Simulation summary

## CN [Pnnm, no. 58], +1% uniaxial strain along [010]
HSE06 results
longest distance from C to its first shell of neighbours: 1.594 Å
mean transverse strain: -0.168 %